Calculated properties

Within DD-PBE0, N on O's site in amorphous Ga-Zn oxide (Ga:Zn = 1:2) (at an O site originally bonded to Zn at 1.95 Å, Zn at 1.97 Å, Zn at 2.00 Å, Zn at 2.02 Å) (remark: a learned potential made the glass; not checked against measurements, and a related check on crystals missed; a single hole may be bound too weakly; one site in one model) is found to have a transition level below conduction band (+1/0) of 1.86 eV, a transition level below conduction band (0/-1) of 1.15 eV, a transition level above valence band (+1/0) of 2.12 eV and a transition level above valence band (0/-1) of 2.83 eV.

Within r²SCAN, O-site N in amorphous In-Ga mixed oxide ([In]:[Ga] = 1:5) (at an O site with original Ga–O bond lengths of 1.85, 1.90 and 1.91 Å) (remark: a learned potential made the glass; not checked against measurements, and a related check on crystals missed; the RPA puts such levels lower in energy; one site in one model) is found to have a transition level below conduction band (+1/-1) of 1.36 eV.

O-site N in amorphous In-Zn mixed oxide ([In]:[Zn] = 1:1) (O site, first coordination shell in the undefected structure: 2 Zn (1.86, 1.88 Å) + 1 In (2.07 Å)) was studied in HSE06 (relaxed in HSE06) (remark: a learned potential made the glass; not checked against measurements, and a related check on crystals missed; one site in one model), where its transition level below conduction band (+1/0) equals 0.85 eV and its transition level above valence band (+1/0) equals 1.11 eV.

N on O's site in amorphous In-Zn oxide (In:Zn = 1:3) (at an O site originally bonded to Zn at 2.02 Å, In at 2.11 Å, In at 2.11 Å, In at 2.45 Å) was studied in HSE (remark: a learned potential made the glass; not checked against measurements, and a related check on crystals missed; a single hole may be bound too weakly; one site in one model), where its transition level below conduction band (+1/0) equals 0.62 eV, its transition level below conduction band (0/-1) equals 0.40 eV, its transition level above valence band (+1/0) equals 1.45 eV and its transition level above valence band (0/-1) equals 1.67 eV.

an O vacancy occupied by two H in amorphous Ga-Zn oxide with Ga:Zn = 2:1 (average of 3 sites, each surrounded by 2 Ga + 1 Zn) was studied in HSE (remark: a learned potential made the glass; not checked against measurements; the RPA puts such levels lower in energy), where its transition level below conduction band (+2/0) equals -0.10 eV.

Within HISS, an O vacancy in amorphous In-Ga-Zn oxide (In:Ga:Zn = 2:1:2) (161-atom sample no. 7) (remark: a learned potential made the glass; not checked against measurements; corrected for the glass's own relaxation) is found to have a transition level below conduction band (+2/0, between each charge's most stable site) of 0.07 eV.

Within HSE06 (relaxed in HSE06), substitutional N at the O site in low-density amorphous InGaZnO₄ (ρ = 5.53 g/cm³) (O site, original bond lengths 1.96 Å (Zn), 2.05 Å (In), 2.07 Å (In)) (remark: a learned potential made the glass; not checked against measurements, and a related check on crystals missed; one site in one model; includes a lasting rearrangement of the glass) is found to have a transition level below conduction band (+1/0) of 1.58 eV, a transition level above valence band (+1/-1) of 1.32 eV and a transition level above valence band (+1/0) of 0.83 eV.

Within DD-PBE0, N on O's site in amorphous In-Zn oxide (In:Zn = 5:1) (mean over sites) (remark: a learned potential made the glass; not checked against measurements, and a related check on crystals missed) is found to have a transition level below conduction band (+1/-1) of 0.39 eV and a transition level above valence band (+1/-1) of 2.12 eV.